NbWCN [P3m1] / DFT-PBE / unit-cell edge length a 2.963 Å / cell length c 17.22 Å / crystallographic density Dx 11.52 g/cm³ / nearest-neighbor distance averaged over all atoms 2.194 Å / distance from nitrogen to the closest atom in its first coordination shell 2.161 Å / longest center-to-vertex distance in the N coordination polyhedron 2.329 Å
TaCu [R-3m] / PET-OMat-S (machine-learned potential) / K0 164 GPa
La2PbGeO6 [I4/m] / DFT-PBE / average electron effective mass 1.32 m_0
TlInS2-II [R-3m] / MACE-MPA-0 (machine-learned potential) / lowest optical-branch frequency at the BZ center (negative for an imaginary mode) 28.65 1/cm
TiMoSSe3 [P3m1] / DFT-PBEsol (remark: doubtful: it includes the strain energy of another functional's geometry) / formation energy -0.90 eV per atom
macedonite (PTO) / GW (G0W0 from PBE) / calculated energy band gap 3.28 eV
LiAgCl2 [R-3m] / DFT-PBEsol (remark: without LO-TO splitting) / maximum zone-center phonon frequency (no LO-TO splitting) 332 1/cm
Ba2CuO2Br [R-3m] / revTPSS / calculated energy band gap 2.30 eV
NiRh2 [I4/mmm] / LAK / DOS near EF (about ±0.2 eV) 1.465 states/eV per atom / ⟨vF⟩ 3.992 10⁵ m/s
Ti2MoN3 [P-3m1] / MACE-MPA-0 (machine-learned potential) / C44 157.4 GPa / VRH Poisson's ratio 0.321 / polycrystalline longitudinal sound velocity 7.703 km/s / isotropic aggregate VS 3.957 km/s / Debye temperature (elastic) 616.7 K
KLaCrO3 [C2], +2.4% biaxial strain in the (001) plane / DFT-HSE06 / largest atomic spin magnetic moment 2.774 μ_B
PtNi3Ge4 [Pm] / PET-OMat-S (machine-learned potential) / K0 132 GPa